With r2SCAN+rVV10, we obtain for S3Br (space group P-1, No. 2) a calculated band gap of 1.7 eV. Calculations on PtTl2 (space group I4/mcm) with r2SCAN yield a bulk resistivity at room temperature of 36 μΩ·cm. With r2SCAN+rVV10, we obtain for Bi2SeS2 (space group R-3m, No. 166) a calculated band gap of 1.1 eV. With r2SCAN, we obtain for MgWO4 (space group C2) a net magnetic moment μ of 0.0 Bohr magnetons per atom.